crystal  space group  functional  remark  result
tetragonal BiLa4Te3  I4/mmm, #139  r²SCAN+rVV10  -  elongation of the equilibrium shape 1.01; flatness of the equilibrium shape 1; mean surface energy of the equilibrium shape 0.62 J/m²; formation energy of a 5 nm particle -1.523 eV per atom; sphericity of the equilibrium shape 0.82
Pd2Se3  Pmmn  r2SCAN meta-GGA  -  elongation of the equilibrium shape 1.45; share of the equilibrium shape on its main form of face 90 %
monoclinic HgAg2GeTeSe3  Cm, #8  r²SCAN+rVV10  with most of the surface rearranged  elongation of the equilibrium shape 1.01; flatness of the equilibrium shape 1.097; share of the equilibrium shape on its main form of face 30 %; mean surface energy of the equilibrium shape 0.38 J/m²; formation energy of a 5 nm particle -0.099 eV per atom; sphericity of the equilibrium shape 0.93
rhombohedral NbZr3C4  R-3m, #166  r2SCAN meta-GGA  -  elongation of the equilibrium shape 1; flatness of the equilibrium shape 1; mean surface energy of the equilibrium shape 1.58 J/m²; formation energy of a 5 nm particle -0.737 eV per atom; sphericity of the equilibrium shape 0.81
tetragonal Rb3Br2Cl  I4/mmm, #139  r²SCAN+rVV10  -  elongation of the equilibrium shape 1; flatness of the equilibrium shape 1; share of the equilibrium shape on its main form of face 67 %; mean surface energy of the equilibrium shape 0.17 J/m²; formation energy of a 5 nm particle -2.014 eV per atom
Mg2Cd3Se5  I-4m2  r²SCAN+rVV10  -  elongation of the equilibrium shape 1; flatness of the equilibrium shape 1.04; share of the equilibrium shape on its main form of face 62 %; mean surface energy of the equilibrium shape 0.54 J/m²; formation energy of a 5 nm particle -0.894 eV per atom; sphericity of the equilibrium shape 0.91
Ca2Ni3O8  C2/m  r²SCAN+U  -  elongation of the equilibrium shape 1.26; flatness of the equilibrium shape 1.17; share of the equilibrium shape on its main form of face 46 %; mean surface energy of the equilibrium shape 1.31 J/m²; formation energy of a 5 nm particle -1.470 eV per atom; sphericity of the equilibrium shape 0.90
tetragonal Sc4O5  I4/m, #87  r²SCAN+rVV10  -  elongation of the equilibrium shape 1; flatness of the equilibrium shape 1.02; share of the equilibrium shape on its main form of face 43 %; mean surface energy of the equilibrium shape 1.406 J/m²; formation energy of a 5 nm particle -3.410 eV per atom; sphericity of the equilibrium shape 0.90
cubic InCo6Sc12  Im-3, #204  r2SCAN meta-GGA  -  elongation of the equilibrium shape 1; flatness of the equilibrium shape 1; mean surface energy of the equilibrium shape 1.50 J/m²; formation energy of a 5 nm particle -0.002 eV per atom; sphericity of the equilibrium shape 0.99; share of the equilibrium shape on {100} 14.4 %
tetragonal In4SbTe3  I4/mmm, #139  r²SCAN+rVV10  -  elongation of the equilibrium shape 1.02; flatness of the equilibrium shape 1; mean surface energy of the equilibrium shape 0.42 J/m²; formation energy of a 5 nm particle -0.229 eV per atom
rhombohedral SnInTe2  R-3m, #166  r²SCAN+rVV10  -  elongation of the equilibrium shape 1; flatness of the equilibrium shape 1.044; mean surface energy of the equilibrium shape 0.38 J/m²; formation energy of a 5 nm particle -0.230 eV per atom; sphericity of the equilibrium shape 0.96
tetragonal Ni9TaSb2  P4/mmm, #123  r2SCAN meta-GGA  -  elongation of the equilibrium shape 1; flatness of the equilibrium shape 1.22; mean surface energy of the equilibrium shape 1.61 J/m²; formation energy of a 5 nm particle -0.003 eV per atom
cubic ScGd3O  Pm-3m, #221  r2SCAN meta-GGA  with most of the surface rearranged  elongation of the equilibrium shape 1; flatness of the equilibrium shape 1; share of the equilibrium shape on its main form of face 46 %; mean surface energy of the equilibrium shape 1.028 J/m²; formation energy of a 5 nm particle -0.976 eV per atom; sphericity of the equilibrium shape 0.95
tetragonal Th4SiS3  I4/mmm, #139  r²SCAN+rVV10  -  elongation of the equilibrium shape 1.05; flatness of the equilibrium shape 1; mean surface energy of the equilibrium shape 1.16 J/m²; formation energy of a 5 nm particle -1.519 eV per atom; sphericity of the equilibrium shape 0.84; share of the equilibrium shape on {001} 26.8 %
Y2SbSe  Pmmn  r2SCAN meta-GGA  -  elongation of the equilibrium shape 1; flatness of the equilibrium shape 1.03; mean surface energy of the equilibrium shape 0.533 J/m²; formation energy of a 5 nm particle -1.575 eV per atom; sphericity of the equilibrium shape 0.81
orthorhombic Hf3YN  Pmn2_1, #31  r2SCAN meta-GGA  -  elongation of the equilibrium shape 1.06; flatness of the equilibrium shape 1.195; share of the equilibrium shape on its main form of face 36 %; mean surface energy of the equilibrium shape 1.69 J/m²; formation energy of a 5 nm particle -0.450 eV per atom; sphericity of the equilibrium shape 0.94
Ruddlesden-Popper MnSr2O4  -  r2SCAN meta-GGA  -  elongation of the equilibrium shape 1; flatness of the equilibrium shape 1.58; share of the equilibrium shape on its main form of face 45 %; mean surface energy of the equilibrium shape 0.946 J/m²; formation energy of a 5 nm particle -2.667 eV per atom; sphericity of the equilibrium shape 0.85
SrZrO3  Cmcm  r²SCAN+rVV10  -  elongation of the equilibrium shape 1.03; flatness of the equilibrium shape 1.05; share of the equilibrium shape on its main form of face 21 %; mean surface energy of the equilibrium shape 1.51 J/m²; formation energy of a 5 nm particle -3.479 eV per atom; sphericity of the equilibrium shape 0.93
cubic PtBaGe  P2_13, #198  r2SCAN meta-GGA  -  elongation of the equilibrium shape 1; flatness of the equilibrium shape 1; mean surface energy of the equilibrium shape 0.86 J/m²; formation energy of a 5 nm particle -0.845 eV per atom; sphericity of the equilibrium shape 0.95
CrTe5  P2/m  r²SCAN+rVV10  -  elongation of the equilibrium shape 1.06; flatness of the equilibrium shape 1.96; share of the equilibrium shape on its main form of face 38 %; mean surface energy of the equilibrium shape 0.35 J/m²; formation energy of a 5 nm particle -0.052 eV per atom; sphericity of the equilibrium shape 0.86
tetragonal In2BiTe4  I4/m, #87  r²SCAN+rVV10  with most of the surface rearranged  elongation of the equilibrium shape 1.26; flatness of the equilibrium shape 1; mean surface energy of the equilibrium shape 0.34 J/m²; formation energy of a 5 nm particle -0.200 eV per atom; sphericity of the equilibrium shape 0.94
Ti8N5  P-4m2  r2SCAN meta-GGA  -  elongation of the equilibrium shape 1.01; flatness of the equilibrium shape 1; share of the equilibrium shape on its main form of face 65 %; mean surface energy of the equilibrium shape 1.828 J/m²; formation energy of a 5 nm particle -1.388 eV per atom
cubic PaGe3  Pm-3m, #221  r²SCAN+rVV10  -  elongation of the equilibrium shape 1; flatness of the equilibrium shape 1; share of the equilibrium shape on its main form of face 58 %; mean surface energy of the equilibrium shape 1.376 J/m²; formation energy of a 5 nm particle -0.231 eV per atom; sphericity of the equilibrium shape 0.94
Mg8Pb  I4/mmm  r2SCAN meta-GGA  -  elongation of the equilibrium shape 1.01; flatness of the equilibrium shape 1; mean surface energy of the equilibrium shape 0.57 J/m²; formation energy of a 5 nm particle 0.083 eV per atom; sphericity of the equilibrium shape 0.89; share of the equilibrium shape on {001} 3.2 %